Calculated properties

- (0001) Pt2Se3 surface (R-3m), slab: large: DFT-r2SCAN r²SCAN adsorption energy of OCH3 1.71 eV